DFT results

With DFT-r2SCAN, we obtain for Ca2Pt7Al12 (P-6) a d_NN(Pt–Al) of 2.51 Å, a d_NN(Ca–Pt) of 3.16 Å and a d_NN(Ca–Al) of 3.20 Å.
Calculations on Ti3Bi (P21/m) with DFT-r2SCAN yield a distance between nearest titanium atoms of 2.73 Å and a d_NN(Ti–Bi) of 2.89 Å.